Simulation summary

crystal & space group & system & functional & remark & result \\
\hline
4H-SiC & P63mc & vanadium (V, which isn't a vacancy) on Si's site, in its lowest form at each charge & DFT (r2SCAN) & not checked against measurements & lowest principal value of the elastic dipole (positive if it expands the crystal) (charge 0) 3.1 eV; middle principal value of the elastic dipole (positive if it expands the crystal) (charge 0) 5.4 eV; highest principal value of the elastic dipole (positive if it expands the crystal) (charge 0) 7.7 eV \\
GaAs (gallium(III) arsenide) & - & defect pair of antisite arsenic on the gallium sublattice and a magnesium-on-gallium substitution (As$_\text{Ga}$–Mg$_\text{Ga}$), global-minimum configuration found for each charge state & DD-r2SCAN & - & lowest principal value of the elastic dipole (positive if it expands the crystal) (charge +1, Fermi level at the valence band top) 5.2 eV; middle principal value of the elastic dipole (positive if it expands the crystal) (charge +1, Fermi level at the valence band top) 5.6 eV; highest principal value of the elastic dipole (positive if it expands the crystal) (charge +1, Fermi level at the valence band top) 5.6 eV \\
ordered Hf$_{0.5}$Zr$_{0.5}$O$_2$ & No. 7 & defect pair of a magnesium-on-hafnium substitution and a scandium-on-hafnium substitution (Mg$_\text{Hf}$–Sc$_\text{Hf}$), ordered phase of the alloy, minimum-energy defect configuration at each q & DD-r2SCAN & the pair may not be bound; not checked against measurements & lowest principal value of the elastic dipole (positive if it expands the crystal) (charge -3, Fermi level at the valence band top) -0.1 eV; middle principal value of the elastic dipole (positive if it expands the crystal) (charge -3, Fermi level at the valence band top) 9.4 eV; highest principal value of the elastic dipole (positive if it expands the crystal) (charge -3, Fermi level at the valence band top) 10.5 eV \\
θ-aluminum oxide & - & defect pair of a hafnium-on-aluminum substitution and an oxygen vacancy defect (Hf$_\text{Al}$–Vac$_\text{O}$), global-minimum configuration found for each charge state & hybrid DFT (HSE06) & not checked against measurements & lowest principal value of the elastic dipole (positive if it expands the crystal) (charge +1, Fermi level at the valence band top) 7.8 eV; middle principal value of the elastic dipole (positive if it expands the crystal) (charge +1, Fermi level at the valence band top) 9.9 eV; highest principal value of the elastic dipole (positive if it expands the crystal) (charge +1, Fermi level at the valence band top) 10.6 eV \\
m-hafnia & - & defect pair of a fluorine-on-oxygen substitution and a zirconium-on-hafnium substitution (F$_\text{O}$–Zr$_\text{Hf}$), global-minimum configuration found for each charge state & DFT (r2SCAN) & not checked against measurements & lowest principal value of the elastic dipole (positive if it expands the crystal) (charge +1, Fermi level at the valence band top) -2.0 eV; middle principal value of the elastic dipole (positive if it expands the crystal) (charge +1, Fermi level at the valence band top) 2.1 eV; highest principal value of the elastic dipole (positive if it expands the crystal) (charge +1, Fermi level at the valence band top) 4.1 eV \\
monoclinic zirconium dioxide & - & defect pair of a niobium-on-zirconium substitution and a scandium-on-zirconium substitution (Nb$_\text{Zr}$–Sc$_\text{Zr}$), global-minimum configuration found for each charge state & hybrid DFT (HSE06) & not checked against measurements & lowest principal value of the elastic dipole (positive if it expands the crystal) (charge 0) -8.0 eV; middle principal value of the elastic dipole (positive if it expands the crystal) (charge 0) -5.7 eV; highest principal value of the elastic dipole (positive if it expands the crystal) (charge 0) -4.5 eV \\